DFT results

hybrid DFT (HSE06) run on As2 Ru2 Sr1 (I4/mmm) finished: enthalpy of formation = -0.83 eV per atom
DFT (r2SCAN) run on Bi1 Ca2 Mg2 P2 Sb1 Sr2 (Cm) finished: enthalpy of formation = -1.14 eV per atom